DFT results

bare β-Ga2O3(010), reaction Ga* + 3 HCl(g) + CO(g) → Ga vacancy holding 3 H + GaCl3(CO)(g) at a top Ga atom (originally bonded to 3 O), 1.37 nm² cell by HSE06-D3(BJ)//r2SCAN+rVV10 (remark: not checked against measurements; the surface is metastable, as it has a lower form) → ΔE_rxn per atom removed (overall reaction) -4.35 eV
amorphous Al2O3 with 7.2 F/nm², reaction Al* + 3 F* + 3 Si(CH3)3(OCH3)(g) → Al vacancy + Al(OCH3)3(g) + 3 SiF(CH3)3(g) at a top Al atom (originally bonded to 2 O and 2 F), in-plane supercell area: 1.11 nm2 by rev-vdW-DF2//r2SCAN+rVV10 (remark: r2SCAN+rVV10 missed its lab check on which materials etch; one patch of a glass that a learned potential made; the surface is metastable, as it has a lower form) → ΔE_rxn per atom removed (overall reaction) 2.74 eV
pristine wurtzite ZnO(10-10), reaction Zn* + 2 CH3SH(g) → Zn vacancy holding 2 H + Zn(SCH3)2(g) at a top Zn atom (originally bonded to 3 O), in-plane supercell area: 1.34 nm2 by RPBE//r2SCAN+rVV10 (remark: r2SCAN+rVV10 missed its lab check on which materials etch) → ΔE_rxn per atom removed (overall reaction) -0.74 eV
amorphous HfO2 with 6.7 F/nm², reaction Hf* + 4 F* + 4 CH4(g) → Hf vacancy + Hf(CH3)4(g) + 4 HF(g) at a top Hf atom (originally bonded to 5 F and 1 O), in-plane supercell area: 1.19 nm2 by ωB97M-V//r2SCAN+rVV10 (remark: r2SCAN+rVV10 missed its lab check on which materials etch; one patch of a glass that a learned potential made; the surface is metastable, as it has a lower form) → ΔE_rxn per atom removed (overall reaction) 14.07 eV
non-crystalline HfF4, reaction Hf* + 4 F* + 3 SiCl4(g) → Hf vacancy + HfFCl3(g) + 3 SiFCl3(g) at a top Hf atom (originally bonded to 6 F), in-plane supercell area: 1.39 nm2 by rev-vdW-DF2//r2SCAN+rVV10 (remark: r2SCAN+rVV10 missed its lab check on which materials etch; one site of one small amorphous model) → ΔE_rxn per atom removed (overall reaction) 1.42 eV
SrF2(111), reaction Sr* + 2 F* + 2 Al(CH3)3(g) → Sr vacancy + Sr(CH3)2(g) + 2 AlF(CH3)2(g) at a top Sr atom (originally bonded to 7 F), in-plane supercell area: 1.29 nm2 by HSE06-D3(BJ)//r2SCAN+rVV10 (remark: r2SCAN+rVV10 missed its lab check on which materials etch) → ΔE_rxn per atom removed (overall reaction) 7.97 eV
fluorinated (-111) facet of m-HfO2 carrying 18.3 F per square nanometre, reaction Hf* + 4 F* + 2 CO(g) → Hf vacancy + HfF4(CO)2(g) at a top Hf atom (originally bonded to already come out onto the surface, 6.3 Å from its site, and has 6 F), rebuilt surface geometry, in-plane cell area 1.31 nm² by HSE06-D3(BJ)//r2SCAN+rVV10 (remark: not checked against measurements; the surface has many rebuilt forms, and lower ones may exist; the surface is metastable, as it has a lower form) → ΔE_rxn per atom removed (overall reaction) 2.10 eV
YF3(010), reaction Y* + 3 F* + CH4(g) → Y vacancy + YF2(CH3)(g) + HF(g) at a top Y atom (originally bonded to 8 F), in-plane supercell area: 1.66 nm2 by HSE06-D3(BJ)//r2SCAN+rVV10 (remark: r2SCAN+rVV10 missed its lab check on which materials etch) → ΔE_rxn per atom removed (overall reaction) 8.59 eV
β-ZrF4(100) with one added ZrF4 unit, reaction Zr* + 4 F* + C2H6(g) → ZrF3(C2H5)(g) + HF(g) at the added Zr atom (originally bonded to 6 F), 1.54 nm² cell by RPBE//r2SCAN+rVV10 (remark: r2SCAN+rVV10 missed its lab check on which materials etch) → ΔE_rxn per atom removed (overall reaction) 2.22 eV
LaF3 (bulk) in P-3c1, etch reaction LaF3(s) + 3 Hhfac(g) → La(hfac)3(g) + 3 HF(g) by r2SCAN+rVV10 → ΔE_rxn per atom removed (overall reaction) 3.39 eV
NiCl2(10-14), reaction Ni* + 2 Cl* + 2 CF3COOH(g) → Ni vacancy + Ni(CF3COO)2(g) + 2 HCl(g) at a top Ni atom (originally bonded to 5 Cl), 1.44 nm² cell by rev-vdW-DF2//r2SCAN+rVV10 (remark: r2SCAN+rVV10 missed its lab check on which materials etch; another spin state is close in energy) → ΔE_rxn per atom removed (overall reaction) 3.43 eV
fluorinated bixbyite Y2O3(111), with 3.1 F per nm², reaction Y* + 3 F* + CH4(g) → Y vacancy + YF2(CH3)(g) + HF(g) at a top Y atom (originally bonded to 3 O and 3 F), 1.94 nm² cell by ωB97M-V//r2SCAN+rVV10 (remark: r2SCAN+rVV10 missed its lab check on which materials etch) → ΔE_rxn per atom removed (overall reaction) 11.71 eV
α-AlF3(01-12) at its fivefold site, reaction Al* + 3 F* + 2 Hacac(g) → Al vacancy + AlF(acac)2(g) + 2 HF(g) at a top Al atom (originally bonded to 5 F), 1.92 nm² cell by RPBE//r2SCAN+rVV10 (remark: r2SCAN+rVV10 missed its lab check on which materials etch) → ΔE_rxn per atom removed (overall reaction) 2.72 eV
Co(0001) surface with an adatom, reaction Co* + 2 Htfac(g) → Co(tfac)2(g) + H2(g) (tfac = trifluoroacetylacetonate) at the added Co atom (originally bonded to 3 Co), in-plane supercell area: 1.31 nm2 by RPBE//r2SCAN+rVV10 (remark: not checked against measurements; another spin state is close in energy) → ΔE_rxn per atom removed (overall reaction) -0.06 eV
ZrF4 (bulk) in C2/c, etch reaction ZrF4(s) + 2 HCOOH(g) → ZrF2(HCOO)2(g) + 2 HF(g) by ωB97M-V//r2SCAN+rVV10 (remark: only r2SCAN+rVV10 has a lab check's verdict) → ΔE_rxn per atom removed (overall reaction) 2.96 eV
bulk In2O3 in Ia-3, etch reaction 1/2 In2O3(s) + 3 HCl(g) + en(g) → InCl3(en)(g) + 1.5 H2O(g) (en = ethylenediamine) by r2SCAN+rVV10 (remark: the last uptake includes an O atom's return to its site) → ΔE_rxn per atom removed (overall reaction) -2.00 eV